First-principles data

formula	system	functional	remark	energetically favored charge state with the Fermi level at the top of the valence band of amorphous InGaZn₄O₇ [e]	defect charge state with the Fermi level at the conduction band edge of amorphous InGaZn₄O₇ [e]
C_O with added H near the a-Al₂O₃/a-InGaZn₄O₇ interface	depth in a-Al₂O₃ = 0.3 Å, relative to interface 1	TASK	one site in one model; shallow levels aren't counted; the passivant doesn't stay bonded at the defect; a nearby site is lower; a lower state of another sort isn't counted; includes a wider rearrangement of the stack	7	-1